V$_{12}$RuGe$_{3}$ (vanadium ruthenium germanide) (Pmmm, orthorhombic), neutral vanadium vacancy (site 3 of 5), periodic cell with 32 atoms; DFT-HSE06; density of states within about 0.4 eV of the Fermi level 0.652 states/eV per atom
intermetallic Sc$_{4}$IrPd$_{3}$ (P4/mmm, tetragonal), substitutional lithium impurity at the palladium site (14-fold site), 1 of 12 replaced; DFT-HSE06; substitution energy 2.06 eV
MgH$_{2}$OCl$_{2}$(001) surface (Pnma, orthorhombic), 11.3 Å slab; DFT-r2SCAN; surface energy 0.95 J/m2
V$_{3}$Ag$_{2}$S$_{6}$Se (P$\bar{6}$2m, hexagonal); DFT-PBEsol; volume 16.5 Å³/atom
SnZrTeS$_{3}$, ultrathin sheet; MS-B86bl (remark: doubtful); work function 5.47 eV
In$_{4}$N$_{2}$PAs (P1, triclinic), substitutional sulfur impurity at the nitrogen site (site 1 of 2), 1 of 8 replaced; DFT-r2SCAN; density of states within about 0.4 eV of the Fermi level 0.088 states/eV per atom
Mg3La3IrPd2 (P-62m), (10-10) surface, 13.0 Å film; DFT-r2SCAN; work function 2.79 eV
TaFeAs (Pnma), neutral Ta-on-Fe antisite, 24-atom cell, from the pure elements; DFT-HSE06 (remark: doubtful: it includes the strain energy of another functional's geometry); formation energy 0.75 eV
WC-type ruthenium monoboride, substitutional silver impurity at the ruthenium site, 1 of 18 replaced; DFT-PBEsol (remark: doubtful); substitution energy 3.55 eV
Cs2TiClBr5 (I4mm); DFT-HSE06; volume 36.2 Å³/atom
Ca$_{2}$Cu$_{2}$Si (calcium copper silicide) (C2/c, monoclinic); PET-OMat-S (machine-learned potential); formation energy -0.30 eV/atom
Ga$_{7}$AsSb$_{6}$ (Imm2, orthorhombic), neutral antisite antimony on the gallium sublattice (site 2 of 4), relative to the pure elements, supercell of 28 atoms; DFT-HSE06 (remark: doubtful: it includes the strain energy of another functional's geometry); formation energy 2.28 eV